a-SiO2 slab with 4.1 surface OH per nm², reaction O-H* + Ru(tmm)(CO)3 → O-Ru(CO)3(tmm·H)* (Ru(tmm)(CO)3 = tricarbonyl(trimethylenemethane)ruthenium) at a full inhibitor layer of butyltrihydroxysilane (bound by Si(nBu)(OH)3 + H* → SiC4H11O2* + H2O; 2.8 per nm²), lateral cell area 1.45 nm², under 10 Pa of gas by transition-state theory on HSE06-D3(BJ)//r2SCAN+rVV10 (remark: not checked against measurements; from a constrained structure, not a true saddle; one patch of a glass that a learned potential made; the product can fall back, so it assumes a further step that takes 1 s; the slab has a lower form; the true top may be higher; with estimated vibrations) => base-10 logarithm of the per-site net rate in s⁻¹ at 150 °C, assuming no competing reactions -13.7, base-10 logarithm of the per-site net rate in s⁻¹ at 250 °C, assuming no competing reactions -13.9, base-10 logarithm of the per-site net rate in s⁻¹ at 350 °C, assuming no competing reactions -13.9
clean Ru(0001) surface, reaction RuO4 → RuO3* + O* at a full inhibitor layer of ethanethiol (bound by EtSH → C2H5S* + ½ H2; 6.3 per nm²), lateral cell area 1.57 nm², under 10 Pa of gas by transition-state theory on rev-vdW-DF2//r2SCAN+rVV10 (remark: not checked against measurements; each molecule is taken to wait as the bound ion; from a constrained structure, not a true saddle; the adsorbed precursor is ionized, so this holds only at about one per cell; the inhibitors move aside, over an unknown barrier; the rate leaves out the wait in a deeper state, so may be far too fast; the top may be a constrained point on the way into the layer; with estimated vibrations) => base-10 logarithm of the per-site net rate in s⁻¹ at 150 °C, assuming no competing reactions -1.1, base-10 logarithm of the per-site net rate in s⁻¹ at 250 °C, assuming no competing reactions -0.7, base-10 logarithm of the per-site net rate in s⁻¹ at 350 °C, assuming no competing reactions -0.5